Simulation summary

Formula; Space group; Case; Theory; Superconducting temperature by isotropic Eliashberg theory [K]
AcGe3; P63/mmc; -; isotropic Eliashberg theory in r2SCAN; 4.4
SrLaGa3; Cmcm; spin-orbit: if heavy; isotropic Eliashberg theory in r2SCAN; 2.0
CaGaN; No. 129; -; isotropic Eliashberg theory in r2SCAN; 0.0
BaIn5; P6/mmm; -; isotropic Eliashberg theory in PBEsol; 3.6
Sc2RuIn; No. 225; spin-orbit: if heavy; isotropic Eliashberg theory in r2SCAN; 0.0
Sc2TiN3; I4/mmm; -; isotropic Eliashberg theory in r2SCAN; 1.3